Task: estimate the r2SCAN result for Pt2Pd2W in C2/m, No. 12.
Answer: nearest-neighbour Pd–Pd distance 2.71 Å and W–Pt nearest-neighbor distance 2.71 Å

Task: estimate the r2SCAN+rVV10 result for PuY3Tl4Te8 in R-3m, No. 166.
Answer: Y–Te nearest-neighbor distance 3.09 Å, Pu–Te nearest-neighbor distance 3.13 Å and Tl–Te nearest-neighbor distance 3.41 Å

Task: estimate the r2SCAN result for PdRh6V in P4/mmm, No. 123.
Answer: nearest-neighbour Rh–Rh distance 2.64 Å, V–Rh nearest-neighbor distance 2.64 Å and Rh–Pd nearest-neighbor distance 2.69 Å

Q: What does r2SCAN+rVV10 give for BiBa3O in Pm-3m, No. 221?
A: The Ba–O nearest-neighbor distance is 2.71 Å and the Ba–Bi nearest-neighbor distance is 3.83 Å.

Q: What does r2SCAN give for Ga2SrBa2Si2 in Immm, No. 71?
A: The nearest-neighbour Ga–Ga distance is 2.43 Å, the Ga–Si nearest-neighbor distance is 2.50 Å, the Ba–Si nearest-neighbor distance is 3.40 Å and the Sr–Ga nearest-neighbor distance is 3.46 Å.

Task: estimate the r2SCAN result for Al4Nb2Sc in I4/mmm, No. 139.
Answer: nearest-neighbour Al–Al distance 2.66 Å, nearest-neighbour Nb–Nb distance 2.72 Å and Sc–Al nearest-neighbor distance 2.90 Å

Task: estimate the r2SCAN+rVV10 result for SrGe2As2 in R-3m.
Answer: Ge–As nearest-neighbor distance 2.61 Å and Sr–As nearest-neighbor distance 3.10 Å

Q: What does r2SCAN+U give for PuFePbO5 in C2/c, No. 15?
A: The Fe–O nearest-neighbor distance is 1.88 Å, the Pu–O nearest-neighbor distance is 2.11 Å and the Pb–O nearest-neighbor distance is 2.39 Å.

Q: What does r2SCAN give for ReHoSr2O6 in Fm-3m, No. 225?
A: The Re–O nearest-neighbor distance is 1.95 Å, the Ho–O nearest-neighbor distance is 2.18 Å and the Sr–O nearest-neighbor distance is 2.92 Å.

Task: estimate the r2SCAN result for Zn15Fe in P-6m2, No. 187.
Answer: Fe–Zn nearest-neighbor distance 2.63 Å and nearest-neighbour Zn–Zn distance 2.65 Å

Q: What does r2SCAN+rVV10 give for Mg2La3Sb6 in C2/m, No. 12?
A: The Mg–Sb nearest-neighbor distance is 2.79 Å, the nearest-neighbour Sb–Sb distance is 3.11 Å and the La–Sb nearest-neighbor distance is 3.29 Å.

Task: estimate the r2SCAN+U result for SrNiTiP3O12 in R3, No. 146.
Answer: P–O nearest-neighbor distance 1.50 Å, Ti–O nearest-neighbor distance 1.89 Å, Ni–O nearest-neighbor distance 1.90 Å and Sr–O nearest-neighbor distance 2.48 Å

Task: estimate the r2SCAN result for CuYLaSi3 in Fmmm, No. 69.
Answer: Cu–Si nearest-neighbor distance 2.25 Å, Y–Si nearest-neighbor distance 3.13 Å and La–Si nearest-neighbor distance 3.17 Å

Task: estimate the r2SCAN result for Fe8NbMg3 in R3m, No. 160.
Answer: nearest-neighbour Fe–Fe distance 2.44 Å, Mg–Fe nearest-neighbor distance 2.86 Å and Nb–Fe nearest-neighbor distance 2.86 Å

Task: estimate the r2SCAN result for Ga2Zn2Au2Y in R-3m, No. 166.
Answer: Au–Ga nearest-neighbor distance 2.54 Å, Zn–Ga nearest-neighbor distance 2.73 Å and Y–Ga nearest-neighbor distance 3.07 Å

Q: What does r2SCAN give for Np2CrNa3S6 in C2/m, No. 12?
A: The Cr–S nearest-neighbor distance is 2.51 Å, the Np–S nearest-neighbor distance is 2.77 Å and the Na–S nearest-neighbor distance is 2.84 Å.

Q: What does r2SCAN give for ZrAuGaAl in Pmmm?
A: The Au–Al nearest-neighbor distance is 2.85 Å and the Zr–Ga nearest-neighbor distance is 2.85 Å.

Q: What does r2SCAN give for PtNiV in Imm2, No. 44?
A: The V–Ni nearest-neighbor distance is 2.57 Å and the Ni–Pt nearest-neighbor distance is 2.61 Å.

Q: What does r2SCAN give for AlZn2Rh4Zr in P4/mmm, No. 123?
A: The Rh–Al nearest-neighbor distance is 2.60 Å, the Rh–Zn nearest-neighbor distance is 2.60 Å and the Zr–Rh nearest-neighbor distance is 2.70 Å.

Q: What does r2SCAN give for YIrGaAl4 in P4/mmm?
A: The Ir–Al nearest-neighbor distance is 2.52 Å, the Ga–Al nearest-neighbor distance is 3.01 Å and the Y–Al nearest-neighbor distance is 3.01 Å.

Q: What does r2SCAN give for AgAu in I41/amd?
A: The nearest-neighbour Ag–Ag distance is 2.91 Å and the nearest-neighbour Au–Au distance is 2.91 Å.

Q: What does r2SCAN give for GaPd6La2Si in Pmmn, No. 59?
A: The Pd–Si nearest-neighbor distance is 2.39 Å, the Pd–Ga nearest-neighbor distance is 2.49 Å and the La–Pd nearest-neighbor distance is 3.08 Å.

Q: What does r2SCAN give for Sr2Pd6As5 in I4/mmm?
A: The Pd–As nearest-neighbor distance is 2.53 Å, the nearest-neighbour As–As distance is 2.54 Å and the Sr–As nearest-neighbor distance is 3.31 Å.

Task: estimate the r2SCAN+rVV10 result for C10H10Br2Cl4CoN2 in P-1, No. 2.
Answer: N–H nearest-neighbor distance 1.03 Å, H–C nearest-neighbor distance 1.08 Å, nearest-neighbour C–C distance 1.38 Å, C–Br nearest-neighbor distance 1.88 Å, H–Cl nearest-neighbor distance 2.07 Å and Co–Cl nearest-neighbor distance 2.25 Å

Q: What does r2SCAN+rVV10 give for TlSr2LaS4 in P2/m?
A: The La–S nearest-neighbor distance is 2.89 Å, the Sr–S nearest-neighbor distance is 2.93 Å and the Tl–S nearest-neighbor distance is 3.08 Å.

Task: estimate the r2SCAN+U result for Li2TlCoO4 in I-42m.
Answer: Co–O nearest-neighbor distance 1.86 Å, Li–O nearest-neighbor distance 1.97 Å and Tl–O nearest-neighbor distance 2.17 Å

Task: estimate the r2SCAN+U result for CrEuGeO5 in Pbam, No. 55.
Answer: Ge–O nearest-neighbor distance 1.77 Å, Cr–O nearest-neighbor distance 1.94 Å and Eu–O nearest-neighbor distance 2.31 Å

Task: estimate the r2SCAN result for WNiRh in Imm2.
Answer: W–Rh nearest-neighbor distance 2.62 Å and W–Ni nearest-neighbor distance 2.63 Å

Task: estimate the r2SCAN+rVV10 result for Pd2Ba3Sb3 in Cmcm, No. 63.
Answer: Pd–Sb nearest-neighbor distance 2.70 Å, Ba–Pd nearest-neighbor distance 3.35 Å and Ba–Sb nearest-neighbor distance 3.42 Å

Task: estimate the r2SCAN+U result for Ac2FeNpO8 in P-1.
Answer: Fe–O nearest-neighbor distance 1.81 Å, Np–O nearest-neighbor distance 1.88 Å and Ac–O nearest-neighbor distance 2.44 Å

Q: What does r2SCAN give for Rb2CsGeF7 in P4/mbm, No. 127?
A: The Ge–F nearest-neighbor distance is 1.80 Å, the Rb–F nearest-neighbor distance is 2.83 Å and the Cs–F nearest-neighbor distance is 2.96 Å.

Task: estimate the r2SCAN result for Cu3Ca5 in I4/mcm, No. 140.
Answer: nearest-neighbour Cu–Cu distance 2.41 Å and Ca–Cu nearest-neighbor distance 3.07 Å